TaN(100) (cubic, clean, distorted), surface N atom (bonded to 5 Ta, and to Mo of the adsorbate; 0.6 Å below the adsorbate-free surface's top heavy atom) beside the adsorbed product of the step MoO2Cl2 → MoO2Cl* + Cl*, at a coverage of 0.65/nm² by RPBE ΔSCF on r2SCAN+rVV10 geometries (remark: its lab check passed, but had no case like this; the thin slab distorts; the surface is metastable, as it has a lower form; the program warned about the relaxation's electronic state; the slab is probably too thin, so it may be 0.4 eV off; the product may have lower forms) -> N 1s binding energy (referenced to the Fermi level, calibrated to one measured line) 397.56 eV, N 1s binding energy shift relative to the substrate peak -0.89 eV
F-terminated m-HfO₂(1̄11) (18.3 F nm⁻²), N atom (bonded to 2 C and Zr, and to Hf of the surface) of intact adsorbed ZrCp(NMe2)3, at a coverage of 0.76/nm² by PBEsol ΔSCF on r2SCAN+rVV10 geometries (remark: its lab check passed, but had no case like this; the surface is metastable, as it has a lower form; partly dissociated, with a bond stretched by over 18%; a bond of the surface opens) -> N 1s binding energy (referenced to the vacuum level of the adsorbate-free surface, calibrated to one measured line) 405.45 eV
pristine molybdenum (110) substrate, N atom (bonded to 2 C and Si) of intact adsorbed SiH2(NMe2)2, at a coverage of 0.89/nm² by PBEsol ΔSCF on r2SCAN+rVV10 geometries (remark: its lab check passed, but had no case like this) -> N 1s binding energy (referenced to the Fermi level, calibrated to one measured line) 398.52 eV
4H-SiC slab with a bare (112̄0) face, N atom (bonded to 2 C and Hf, and to Si of the surface; one of 3 alike) of intact adsorbed Hf(NMe2)4, at a coverage of 0.93/nm² by PBEsol ΔSCF on r2SCAN+rVV10 geometries (remark: its lab check passed, but had no case like this; partly dissociated, with a bond stretched by over 18%) -> N 1s binding energy (referenced to the vacuum level of the adsorbate-free surface, calibrated to one measured line) 405.13 eV
bare β-Si3N4(0001), N atom (in C8H21N2Si; bonded to 2 C and Si, and to Si of the surface) of reacted SiH2(NEt2)2 (split into C8H21N2Si (on N and Si) and H (on Si)), coverage 0.67 per nm² by HSE06 ΔSCF on r2SCAN+rVV10 geometries (remark: its lab check passed, but had no case like this; the surface is metastable, as it has a lower form; other products may be lower) -> N 1s binding energy (referenced to the vacuum level of the adsorbate-free surface, calibrated to one measured line) 405.99 eV, N 1s binding energy shift relative to the substrate peak 3.34 eV
pristine palladium (111) substrate, N atom (bonded to 2 C, and to Pd of the surface) of intact adsorbed pyridine, at a coverage of 0.95/nm² by r2SCAN ΔSCF on r2SCAN+rVV10 geometries (remark: its lab check passed, but had no case like this) -> N 1s binding energy (referenced to the Fermi level, calibrated to one measured line) 397.87 eV
bare, unpassivated (100) TiN, surface N atom (bonded to 5 Ti, and to Al of the adsorbate; 0.2 Å above the adsorbate-free surface's top heavy atom; one of 2 alike) beside the adsorbed product of the step AlMe2(OiPr) → AlMe(OiPr)* + Me*, at a coverage of 0.86/nm² by PBEsol ΔSCF on r2SCAN+rVV10 geometries (remark: its lab check passed, but had no case like this; the program warned about the relaxation's electronic state; the product may have lower forms) -> N 1s binding energy (referenced to the Fermi level, calibrated to one measured line) 397.18 eV, N 1s binding energy shift relative to the substrate peak -0.26 eV
bare Cu(100), N atom (in C6H18N3Sn; bonded to 2 C and Sn, and to Cu of the surface) of reacted Sn(NMe2)4 (split into C6H18N3Sn (on Cu) and C2H6N (on Cu)), coverage 0.99 per nm² by PBEsol ΔSCF on r2SCAN+rVV10 geometries (remark: its lab check passed, but had no case like this; other products may be lower) -> N 1s binding energy (referenced to the Fermi level, calibrated to one measured line) 398.19 eV
Si(100)-(2×1), with one F on each dimer atom, N atom (bonded to 2 C and Hf; N-C 1.45 Å, N-Hf 2.00 Å) of intact adsorbed HfCp(NMe2)3, coverage 0.85 per nm² by HSE06 ΔSCF on r2SCAN+rVV10 geometries (remark: its lab check passed, but had no case like this; partly dissociated, with a bond stretched by over 18%; at best metastable, as a reacted form is lower) -> N 1s binding energy (referenced to the vacuum level of the adsorbate-free surface, calibrated to one measured line) 403.97 eV
bare, unpassivated (101̄0) AlN, surface N atom (bonded to 3 Al, and to Al of the adsorbate; level with the adsorbate-free surface's top heavy atom; one of 2 alike) beside reacted AlEt3 (split into C4H10Al (on Al and N) and C2H5 (on Al)), at a coverage of 1.08/nm² by r2SCAN ΔSCF on r2SCAN+rVV10 geometries (remark: its lab check passed, but had no case like this; other products may be lower) -> N 1s binding energy (referenced to the vacuum level of the adsorbate-free surface, calibrated to one measured line) 401.05 eV, N 1s binding energy shift relative to the substrate peak -0.06 eV, N 1s BE shift from the substrate line (initial-state part only) -0.18 eV, ΔBE_final(N 1s) vs. substrate peak 0.12 eV
wurtzite ZnO(101̄0) hydroxylated to 3.0 terminal and 3.0 bridging OH plus 3.0 adsorbed H₂O per nm², N atom (in C6H18HfN3; bonded to 2 C and Hf; one of 3 alike) of the adsorbed product of the step O-H* + Hf(NMe2)4 → O-Hf(NMe2)3* + HNMe2, at a coverage of 0.75/nm² by HSE06 ΔSCF on r2SCAN+rVV10 geometries (remark: its lab check passed, but had no case like this; the product may have lower forms) -> N 1s binding energy (referenced to the vacuum level of the adsorbate-free surface, calibrated to one measured line) 402.02 eV
(1̄11)-oriented monoclinic ZrO₂ after surface hydroxylation (4.5 × 10¹⁴ OH/cm² in bridging sites), N atom (bonded to 2 H and N, and to Zr of the surface) of intact adsorbed N2H4, at a coverage of 0.75/nm² by PBEsol ΔSCF on r2SCAN+rVV10 geometries (remark: its lab check passed, but had no case like this) -> N 1s binding energy (referenced to the vacuum level of the adsorbate-free surface, calibrated to one measured line) 405.48 eV